Computed values

crystal; space group; functional; result
CaMgVN3; Cc, No. 9; the RPA on formation and cohesion (on PBEsol's orbitals); "RPA formation energy -1.04 eV atom⁻¹; RPA atomization energy per atom 4.77 eV atom⁻¹"
Ba2HgSn; Fm-3m, No. 225; DFT (r2SCAN); formation energy -0.8 eV atom⁻¹